Simulation summary

Within DFT (r2SCAN), half-Heusler TaCoSn is found to have a ρ of 11.48 g/cc, a formation energy ΔEcp relative to the most competing phases of -110 meV atom⁻¹ and an energy of cohesion of 5.56 eV/atom.
Li₄Sr₃P₄ (#71) was studied in LAK, where its ρ equals 3.10 g/cc and its formation energy ΔEcp relative to the most competing phases equals -3 meV atom⁻¹.
lutetium orthoniobate (LuNbO₄) (#123) was studied in DFT (r2SCAN), where its ρ equals 8.47 g/cc, its formation energy ΔEcp relative to the most competing phases equals 250 meV atom⁻¹ and its energy of cohesion equals 6.86 eV/atom.
Within r²SCAN+rVV10, rhombohedral germanium monotelluride is found to have a ρ of 6.12 g/cc, a formation energy ΔEcp relative to the most competing phases of 24 meV atom⁻¹ and an energy of cohesion of 3.33 eV/atom. In the lab, it shows a density of 6.19 g/cm³ (rhombohedral) and a cohesive energy of 589 kJ/mol (heats of formation).
Within r²SCAN+U, Mg₂V₄O₉ (#15) is found to have a ρ of 4.36 g/cc.
Within r²SCAN+rVV10, ordered SnSe₀.₅S₀.₅ (#11) is found to have a ρ of 5.59 g/cc, a formation energy ΔEcp relative to the most competing phases of 4 meV atom⁻¹ and an energy of cohesion of 3.67 eV/atom.
BaAlBO4 (Cm) was studied in r²SCAN+rVV10, where its ρ equals 4.23 g/cc, its formation energy ΔEcp relative to the most competing phases equals 33 meV atom⁻¹ and its energy of cohesion equals 6.51 eV/atom.
C₂ONSF (#29) was studied in r²SCAN+D4, where its ρ equals 1.82 g/cc and its formation energy ΔEcp relative to the most competing phases equals 267 meV atom⁻¹.
Rb₂LiAlH₆ (#164) was studied in DFT (r2SCAN), where its ρ equals 2.41 g/cc, its formation energy ΔEcp relative to the most competing phases equals -19 meV atom⁻¹ and its energy of cohesion equals 2.43 eV/atom.
Within DFT (r2SCAN), Fe₅Al₄ (#139) is found to have a ρ of 5.53 g/cc, a formation energy ΔEcp relative to the most competing phases of 71 meV atom⁻¹, an energy of cohesion of 4.36 eV/atom and an electronic density of states at the Fermi level N(EF) of 0.49 per eV per atom.
Within DFT (r2SCAN), D023 hafnium trialuminide (#139) is found to have a ρ of 6.40 g/cc, a formation energy ΔEcp relative to the most competing phases of -53 meV atom⁻¹, an energy of cohesion of 4.75 eV/atom and an electronic density of states at the Fermi level N(EF) of 0.27 per eV per atom. Experimentally, it has a density of 6.31 g/cm³ (X-ray).
Fe2Pt3 (Fdd2) was studied in DFT (r2SCAN), where its ρ equals 16.00 g/cc, its formation energy ΔEcp relative to the most competing phases equals 86 meV atom⁻¹, its energy of cohesion equals 5.51 eV/atom and its electronic density of states at the Fermi level N(EF) equals 0.65 per eV per atom.
Within DFT (LDA), chalcopyrite magnesium silicon diphosphide is found to have a ρ of 2.34 g/cc and a formation energy ΔEcp relative to the most competing phases of -37 meV atom⁻¹. Measurements on it find a density of 2.29 g/cm³ (chalcopyrite, from lattice constants).
Tl₂BaO₂ (#166) was studied in DFT (r2SCAN), where its ρ equals 7.65 g/cc, its formation energy ΔEcp relative to the most competing phases equals 32 meV atom⁻¹ and its energy of cohesion equals 3.88 eV/atom.
Si₂Se (#63) was studied in r²SCAN+rVV10, where its ρ equals 3.27 g/cc, its formation energy ΔEcp relative to the most competing phases equals 53 meV atom⁻¹ and its energy of cohesion equals 4.31 eV/atom.
Zr₃GaO (#63) was studied in DFT (r2SCAN), where its ρ equals 7.04 g/cc, its formation energy ΔEcp relative to the most competing phases equals -2 meV atom⁻¹, its energy of cohesion equals 6.05 eV/atom and its electronic density of states at the Fermi level N(EF) equals 0.47 per eV per atom.
RhZn (#221) was studied in DFT (r2SCAN), where its ρ equals 10.50 g/cc, its formation energy ΔEcp relative to the most competing phases equals -40 meV atom⁻¹, its energy of cohesion equals 3.89 eV/atom and its electronic density of states at the Fermi level N(EF) equals 0.47 per eV per atom.
NdFe₂Al (#51) was studied in DFT (r2SCAN), where its ρ equals 6.39 g/cc, its formation energy ΔEcp relative to the most competing phases equals 44 meV atom⁻¹ and its electronic density of states at the Fermi level N(EF) equals 0.50 per eV per atom.
CdAlSbTe (R3m) was studied in DFT (r2SCAN), where its ρ equals 5.04 g/cc, its formation energy ΔEcp relative to the most competing phases equals 18 meV atom⁻¹ and its energy of cohesion equals 2.77 eV/atom.
Mn₆CoRu (#123) was studied in DFT (r2SCAN), where its ρ equals 7.51 g/cc, its formation energy ΔEcp relative to the most competing phases equals 29 meV atom⁻¹, its energy of cohesion equals 3.93 eV/atom and its electronic density of states at the Fermi level N(EF) equals 0.42 per eV per atom.
YbSn (#123) was studied in r²SCAN+rVV10, where its ρ equals 9.36 g/cc, its energy of cohesion equals 3.62 eV/atom and its electronic density of states at the Fermi level N(EF) equals 0.62 per eV per atom.
ordered LiSn₀.₅Si₀.₅S₂ (#121) was studied in r²SCAN+rVV10, where its ρ equals 3.06 g/cc, its formation energy ΔEcp relative to the most competing phases equals 25 meV atom⁻¹ and its energy of cohesion equals 3.99 eV/atom.
distrontium rhodate (Sr₂RhO₄) (#139) was studied in DFT (r2SCAN), where its ρ equals 5.94 g/cc, its formation energy ΔEcp relative to the most competing phases equals 12 meV atom⁻¹, its energy of cohesion equals 5.12 eV/atom and its electronic density of states at the Fermi level N(EF) equals 0.30 per eV per atom.
ordered Hf₀.₅Ti₀.₅O₂ (#13) was studied in DFT (r2SCAN), where its ρ equals 7.26 g/cc and its energy of cohesion equals 7.28 eV/atom. In experiments on Hf0.5Ti0.5O2 (Pbcn), the density is 7.21 g/cm³.
Within r²SCAN+U, Li₄Ni₃Ti₃Sb₂O₁₆ (#8) is found to have a ρ of 4.83 g/cc and a formation energy ΔEcp relative to the most competing phases of 24 meV atom⁻¹.
MgHf2C (P63/mmc) was studied in DFT (r2SCAN), where its ρ equals 8.98 g/cc, its formation energy ΔEcp relative to the most competing phases equals 44 meV atom⁻¹, its energy of cohesion equals 6.09 eV/atom and its electronic density of states at the Fermi level N(EF) equals 0.53 per eV per atom.
Within r²SCAN+rVV10, BiScTe₃ (#160) is found to have a ρ of 6.55 g/cc, a formation energy ΔEcp relative to the most competing phases of 23 meV atom⁻¹ and an energy of cohesion of 3.69 eV/atom.
Fe₃₈O₃₉ (#2) was studied in r²SCAN+U, where its ρ equals 5.77 g/cc and its formation energy ΔEcp relative to the most competing phases equals 26 meV atom⁻¹.
Sr₂Ge₂Se₅ (#14) was studied in r²SCAN+rVV10, where its ρ equals 4.98 g/cc, its formation energy ΔEcp relative to the most competing phases equals -21 meV atom⁻¹ and its energy of cohesion equals 4.09 eV/atom. Measurements on Sr2Ge2Se5 (P21/c) find a density of 4.992 g/cm³ (monoclinic, calculated from lattice parameters).
Within r²SCAN+rVV10, Ge4Te3Se (P2/c) is found to have a ρ of 6.04 g/cc, a formation energy ΔEcp relative to the most competing phases of 60 meV atom⁻¹ and an energy of cohesion of 3.36 eV/atom.
PdSn4 (Ccce) was studied in DFT (PBEsol), where its ρ equals 8.20 g/cc, its formation energy ΔEcp relative to the most competing phases equals -11 meV atom⁻¹ and its electronic density of states at the Fermi level N(EF) equals 0.33 per eV per atom.
Within DFT (r2SCAN), BaBeSiO₄ (#8) is found to have a ρ of 4.14 g/cc, a formation energy ΔEcp relative to the most competing phases of 8 meV atom⁻¹ and an energy of cohesion of 6.31 eV/atom.